Simulation summary

| compound | space group | functional | absorption of a small sphere in water (400 to 700 nm) [μm²/μm³] | absorption of a small sphere in water (700 to 1350 nm) [μm²/μm³] |
|---|---|---|---|---|
| half-Heusler MnNiSb | F-43m | r2SCAN | 12 | 13 |